Calculated properties

compound	space group	method	result	experiment
wurtzite GaN	P63mc	HSE12	calculated VBM–CBM gap 3.59 eV	band gap 3.44 eV (2H, direct)
Sn4Cu	Ccce	r2SCAN+D3(BJ)+SOC	density of states N(E) averaged over approximately EF ± 0.2 eV 0.385 states/eV per atom	-